DFT results

HSE06 run on SnHgK2Te4 (I-42m) finished: computed bandgap = 1.10 eV
r²SCAN run on SnGa2Co3Sc3 (P-62m) finished: computed bandgap = 0.00 eV
HSE06+D3 run on FeReF7 (P-1) finished: computed bandgap = 2.89 eV
PBEsol run on Ti7Co3Zn2C7 (P4/mmm) finished: computed bandgap = 0.00 eV
HSE06 run on YScB2O6 (R-3) finished: computed bandgap = 6.61 eV
r2SCAN+rVV10 run on GeTa2Te6 (P-1) finished: computed bandgap = 0.00 eV
r²SCAN run on Fe6MnNb2Ta4H3 (R32) finished: computed bandgap = 0.00 eV
HSE06 run on Cs3Fe2GaO6 (P21) finished: computed bandgap = 4.68 eV
r²SCAN run on PtCa2P4 (P21/c) finished: computed bandgap = 0.89 eV
LAK run on NaAlSi5 (Cmc21) finished: computed bandgap = 0.44 eV
r2SCAN+rVV10 run on MoSiO5 (Cc) finished: computed bandgap = 3.08 eV
PBEsol run on GaFe4S8 (F-43m) finished: computed bandgap = 0.00 eV
r2SCAN+U run on CrO(PO4) (Pnma) finished: computed bandgap = 1.72 eV
HSE06 run on AuInO2 (R-3m) finished: computed bandgap = 1.04 eV
r2SCAN+rVV10 run on GeTaSe4 (C2/m) finished: computed bandgap = 0.00 eV
r²SCAN run on Mn4VH5 (I4/m) finished: computed bandgap = 0.00 eV